We ran PBEsol on ordered Mg0.5Cd0.5Te in I-42d, #122 and found that its crystal density is 4.815 g/cc, its mean NN distance is 2.793 Å, its cell parameter a is 6.460 Å, its length of lattice vector c is 12.95 Å and its minimum nearest-neighbour distance for Cd is 2.814 Å. We ran r2SCAN on Ti5SiN8 in F-43m, #216 (-1% biaxial strain in the (001) plane) and found that its calculated lowest direct bandgap is 0.681 eV. When ordered Sn0.25Ge0.5Si0.25O2 in Cmmm, #65 (-0.5% uniaxial strain along [100]) is calculated with MACE-MPA-0 (machine-learned potential), the strain-induced change in total energy is 0.304 meV atom⁻¹ and the uniaxial stress (+ tensile, − compressive) is -1.964 GPa. When TiSiO4 in I41md is calculated with SevenNet-l3i5 (machine-learned potential), the bulk elastic modulus is 232 GPa. We ran MACE-MPA-0 (machine-learned potential) on Fe3Rh3AsP2 in Pm, #6 and found that its enthalpy of formation is -0.45 eV per atom. When Ca3Au8 in Im-3m (at 3 GPa) is calculated with PBEsol, the DOS near EF (about ±0.4 eV) is 0.411 states/eV per atom. We ran MACE-MPA-0 (machine-learned potential) on Sr2ScNbO6 in P4/mmm, #123 and found that its VRH shear modulus G is 84.19 GPa, its Young's modulus (Voigt–Reuss–Hill average) is 212.1 GPa, its single-crystal elastic constant C11 is 305.9 GPa, its single-crystal elastic constant C12 is 74.44 GPa, its single-crystal elastic constant C13 is 74.52 GPa and its single-crystal elastic constant C33 is 268.1 GPa. When ordered Mg0.5Zn0.5Al2O4 in F-43m, #216 is calculated with MACE-MPA-0+D3(BJ) (machine-learned potential), the polycrystalline P-wave velocity is 9.156 km s⁻¹, the polycrystalline shear wave velocity is 5.006 km s⁻¹ and the Debye temperature derived from elastic moduli is 783.5 K.